## Cs2ZrPAs (space group Immm), (100) surface, 5.2 Å film
GGA-PBE results
mean nearest-neighbor separation: 2.891 Å
film thickness measured between the outermost atomic centers: 4.357 Å
smallest interatomic separation: 2.353 Å

## YHg (110) surface (space group Pm-3m), 10.4 Å film
r²SCAN results
mean nearest-neighbor separation: 3.172 Å
film thickness measured between the outermost atomic centers: 7.840 Å
smallest interatomic separation: 3.168 Å

## tungsten(IV) sulfide (WS2), free-standing 2D crystal
r²SCAN results
ionisation energy: 5.94 eV

## α-quartz germanium(IV) oxide (0001) surface, 5.8 Å film
LDA results
ionisation energy: 8.49 eV

## Si2GeSn (space group P3m1)
GGA-PBEsol results
near-Fermi-level density of states (DOS, window half-width ≈ 0.4 eV): 0.090 states/eV per atom

## beta-sodium aluminum dioxide (010) surface, 7.1 Å film
HSE06@PBE results
ionisation energy: 7.04 eV

## CdZnO2 (space group Pmn21), (100) surface, 5.1 Å film
HSE06@PBE results
ionisation energy: 7.12 eV

## Nb2W (space group Fmmm)
optB86b-vdW results
calculated band-gap energy: 0.00 eV

## Ag3CuAu2In2 (space group Pmm2)
optB88-vdW results
near-Fermi-level density of states (DOS, window half-width ≈ 0.4 eV): 0.287 states/eV per atom
mixing energy relative to Ag3Cu3In2 and Ag3Au3In2 in the Pmm2 structure: -17.57 meV/atom

## Ba2TiSnO6 (space group Fm-3m)
PBE+U results
mean atomic volume: 14.0 Å^3/atom

## alpha-manganese monotelluride (11-20) surface (space group P63/mmc), 4.2 Å film
LDA results
remark: not the ground state; doubtful: it includes the strain energy of another functional's geometry
surface energy γ: 0.52 J m-2

## GaAlN2 (space group R-3m), (11-20) surface, 8.8 Å film
LDA results
ionisation energy: 4.95 eV